Simulation summary

rev-vdW-DF2 predicts that Si$_3$C (space group R3m) has a density of states within about 0.4 eV of the Fermi level of 0.178 states/eV per atom.

WC predicts that AlCuNi (space group P3m1) has a density of states within about 0.4 eV of the Fermi level of 0.600 states/eV per atom.